Computed values

According to HSE06, on the structure from r2SCAN+U, of the electrons alone, at long wavelengths, Fe7Ti5O18 (P1, no. 1) has a n_max − n_min of 0.250 and an optical refractive index of 2.396.
At the HSE06 level, Cu2GeSeS2 (Cc, no. 9) (temperature: 300) shows a phonon thermal conductivity along c at 300 K from Boltzmann transport calculations with the HSE06 hybrid functional of 2.50 W m⁻¹ K⁻¹.
At the Boltzmann equation in r2SCAN level, calcium nitride chloride (R-3m, no. 166) shows a relative coherence contribution to the lattice thermal conductivity at 300 K (BTE, r2SCAN) of 2.07 %, a κ_L anisotropy (max/min) at 300 K from the r²SCAN phonon BTE of 2.22, a smallest eigenvalue of the κ_L tensor at 300 K (r2SCAN-BTE) of 4.06 W m⁻¹ K⁻¹, a mean relative phonon linewidth at 300 K (BTE, r2SCAN) of 1.92 %, a BTE-calculated mean phonon thermal conductivity κ_ph at 300 K using the r²SCAN functional of 7.36 W m⁻¹ K⁻¹ and a r2SCAN orientationally averaged lattice thermal conductivity κ_lat for 20 nm grains at 300 K of 4.16 W m⁻¹ K⁻¹.
According to r2SCAN with the coupling to phonons, Zr4N3 (C2/m, no. 12) has a γ (r2SCAN) of 8.88 mJ/(mol K²).